crystal  space group  case  theory  remark  formation energy [eV/atom]
Ge1 S1 Se1  -  isolated sheet  PET-MAD-S 1.6+D3(BJ) (machine-learned potential)  -  -0.2
N3 Nb2 Zr1  I4/mmm  -  r2SCAN meta-GGA  -  -1.4
La1 Ru6 Sn4 Y1  P6/mmm  -  BLYP  -  -0.1
AlSc2N3  P-3m1  -  DFT (PBE)  -  -1.7
Co1 Ni6 Pt1 Si4  Pm  -  vdW-DF-C09  doubtful: it includes the strain energy of another functional's geometry  -0.6
Ag5 In3 O4  Pm  -  DFT (PBE)  -  -0.3
ScInAl2N4  P2/m  -  LAK  doubtful: it includes the strain energy of another functional's geometry  -1.1
Sr2ZrTiO6  Pmm2  -  DFT (PBEsol)  -  -3.3
Sc2In2GaN5  R3m  -  DFT (PBEsol)  -  -0.8
Fe1 Ni5 O6  C2/m  -  DFT (PBEsol)  not the ground state; doubtful: it includes the strain energy of another functional's geometry  -0.7
Pb3 Se1 Te2  C2/m  C2/m ordered phase  DFT (PBEsol)  -  -0.4
FeRh2Ni  P-6m2  -  PET-OMat-S (machine-learned potential)  -  0.0